DFT results

Calculations on P21/c monoclinic Hf0.5Zr0.5O2 with 6.25% Y and 6.25% Gd cation-site substitution and 3.12% compensating O-site vacancies (fully relaxed, single Hf14Zr14Y2Gd2O62 SQS) with PBEsol (remark: not checked against measurements) yield a min(apc, bpc, cpc) of 5.161 Å, a length of the middle pseudocubic axis of 5.215 Å and a pseudocubic long-axis length of 5.314 Å.
With HSE06, we obtain for monoclinic (P21/c) Hf0.5Zr0.5O2 with Lu on 12.5% of the cation sites and Ta on 12.5% of the cation sites (stress-free, one quasi-random Hf12Zr12Lu4Ta4O64 cell) (remark: not checked against measurements) a min(apc, bpc, cpc) of 5.141 Å, a length of the middle pseudocubic axis of 5.191 Å and a pseudocubic long-axis length of 5.317 Å.